Crystal, Symmetry, Case, Theory, Remark, Result
Na3H6TaO7, R3, +1.6% biaxial strain in the (0001) plane, DFT-PBE, -, "energy relative to the unstrained cell 0.861 meV/atom; mean in-plane stress, positive in tension 1.049 GPa"
strontium aluminum niobate (Sr2AlNbO6), "P4/mmm, No. 123", "(100) plane strained biaxially by -3%, remaining dimensions unchanged", SevenNet-l3i5 (machine-learned potential), -, "energy relative to the unstrained cell 28.91 meV/atom; mean in-plane stress, positive in tension -13.30 GPa"
titanium orthosilicate (TiSiO4), "Cmmm, No. 65", +1.6% uniaxial strain parallel to [100], DFT-PBE, -, "energy relative to the unstrained cell 2.704 meV/atom; uniaxial stress, positive in tension 6.091 GPa"
silicon dioxide (SiO2), "Pna21, No. 33", -3% uniaxial strain parallel to [001], non-SCC DFTB (tight binding), -, "energy relative to the unstrained cell 3.010 meV/atom; uniaxial stress, positive in tension -2.270 GPa"
InGa2AlSe6, "R3, No. 146", -1% uniaxial strain parallel to [0001], optB88-vdW, -, "energy relative to the unstrained cell 0.592 meV/atom; uniaxial stress, positive in tension -0.833 GPa"
1T-SnSe2, P-3m1, +1.5% uniaxial strain along [11-20], revPBE+D3(BJ), -, "energy relative to the unstrained cell 1.538 meV/atom; uniaxial stress, positive in tension 1.310 GPa"
LaScBiAlO6, "R3, No. 146", -3.6% uniaxial strain parallel to [1-100], DFT-PBE, -, "energy relative to the unstrained cell 10.45 meV/atom; uniaxial stress, positive in tension -6.768 GPa"
Ca2WTeO8, "I-4, No. 82", -3% (100) biaxial strain, DFT-PBEsol, -, "energy relative to the unstrained cell 4.645 meV/atom; mean in-plane stress, positive in tension -1.375 GPa"
CdZn5O6, Cm, -1.2% biaxial strain in the (100) plane, DFT (LDA), doubtful, energy relative to the unstrained cell 2.541 meV/atom
PtAgCu2, P2/m, +1% biaxial strain in the (001) plane, SevenNet-0 (machine-learned potential), -, "energy relative to the unstrained cell 2.298 meV/atom; mean in-plane stress, positive in tension 2.466 GPa"
TaW3Mo2N6, P3m1, +0.8% biaxial strain in the (0001) plane, PET-OMat-S (machine-learned potential), -, "energy relative to the unstrained cell 2.206 meV/atom; mean in-plane stress, positive in tension 4.179 GPa"
BiSb3Se4Te2, "Pm, No. 6", +0.8% (001) biaxial strain, PBE+D3(BJ), -, "energy relative to the unstrained cell 0.767 meV/atom; mean in-plane stress, positive in tension 0.634 GPa"
tin(II) fluoride (SnF2), "P41212, No. 92", +1% (110) biaxial strain, CHGNet 0.3.0 (machine-learned potential), -, "energy relative to the unstrained cell 0.299 meV/atom; mean in-plane stress, positive in tension 0.374 GPa"
Sn3Ge3N8, P-6, "+3% biaxial strain in the (0001) plane, other dimensions held", PET-MAD-S 1.6 (machine-learned potential), -, "energy relative to the unstrained cell 23.15 meV/atom; mean in-plane stress, positive in tension 8.575 GPa"
W3GeSi5, Cm, "+3% uniaxial strain along [010], other dimensions held", DFT (LDA), -, "energy relative to the unstrained cell 17.34 meV/atom; uniaxial stress, positive in tension 13.25 GPa"
Ti5HfCN5, "Cm, No. 8", +1% uniaxial strain parallel to [100], PET-MAD-S 1.6 (machine-learned potential), -, "energy relative to the unstrained cell 1.356 meV/atom; uniaxial stress, positive in tension 4.248 GPa"